Calculated properties

When Mg10Ag3Ga3 intermetallic in P-62m, #189 is calculated with r2SCAN, the bulk resistivity times mean free path along the axis where the product is largest is 21.4 ×10⁻¹⁶ Ω m².